{"compound": "CsCl-type RuSi", "space_group": "Pm-3m", "method": "DFT (r2SCAN)", "remark": "doubtful", "mean density of states in a window of roughly ±0.2 eV centred on EF [states/eV per atom]": 0.119}